Simulation summary

When the (110) surface of Zn2PAt (I-42d) (6.3 Å film) is calculated with PBEsol, the calculated E$_g$ is 1.97 eV.
When Ba$_4$Si$_2$SeS$_7$ (P1, triclinic) is calculated with TASK, the calculated E$_g$ is 4.27 eV.
When KZrTe$_2$(11-20) (R3m, rhombohedral) (d$_{slab}$ = 6.1 Å) is calculated with HISS+SOC, the calculated E$_g$ is 0.00 eV.
We ran HSE06 on Ru$_3$B(110) (Cmcm, orthorhombic) (d$_{slab}$ = 5.3 Å) and found that its calculated E$_g$ is 0.00 eV.
We ran PBEsol on YIrPtSi$_2$(100) (P4/nmm, tetragonal) (d$_{slab}$ = 4.1 Å) and found that its calculated E$_g$ is 0.00 eV.
We ran PBEsol on Ga$_3$AlP$_3$Sb(11-20) (R3m, rhombohedral) (d$_{slab}$ = 6.0 Å) (remark: doubtful: the gap is so narrow that the bands may be crossed or inverted) and found that its calculated E$_g$ is 0.14 eV.
When Ag4Sn2Se5 (R-3m) is calculated with PBEsol, the calculated E$_g$ is 0.00 eV.
We ran HSE06 on a (100) film of ScNiSn (about 10 Å thick, with Ge for the outermost Sn) and found that its calculated E$_g$ is 0.00 eV.
When the (001) facet of YS$_2$ (yttrium disulfide) (P2$_1$/c, monoclinic) (d$_{slab}$ = 7.7 Å) is calculated with HSE06, the calculated E$_g$ is 2.96 eV.
We ran HSE06 on the (001) facet of HgSe (mercuric selenide) (Pmmn, orthorhombic) (d$_{slab}$ = 6.4 Å) and found that its calculated E$_g$ is 1.16 eV. When bulk HgSe (F-43m) is measured, the band gap is 0.0 eV (zero-gap material).
We ran r2SCAN+rVV10 on BaMnFeP$_2$(100) (I-4m2, tetragonal) (d$_{slab}$ = 3.8 Å) and found that its calculated E$_g$ is 0.00 eV.
We ran r2SCAN+rVV10 on TaWCr$_2$(110) (Fm-3m, cubic) (d$_{slab}$ = 6.4 Å) and found that its calculated E$_g$ is 0.00 eV.
When the (100) facet of BaMoO$_4$ (barium molybdate) (P2$_1$/m, monoclinic) (d$_{slab}$ = 13.8 Å) is calculated with HSE06, the calculated E$_g$ is 5.77 eV. Experimentally, bulk BaMoO4 (scheelite, I41/a) has an optical gap of 4.3 eV (powder, solid-state synthesis at 900 C, crystallite size 154 nm, UV-Vis absorption).
We ran GW (G₀W₀@r2SCAN) on MgAgInTe$_3$ (P1, triclinic) and found that its calculated E$_g$ is 1.30 eV.
We ran LDA on Ni$_8$Sn$_2$Sb(001) (Immm, orthorhombic) (d$_{slab}$ = 16.4 Å) and found that its calculated E$_g$ is 0.00 eV.
When Pd$_2$TeSe$_6$(0001) (P-31m, trigonal) (d$_{slab}$ = 14.5 Å) is calculated with PBEsol, the calculated E$_g$ is 0.00 eV.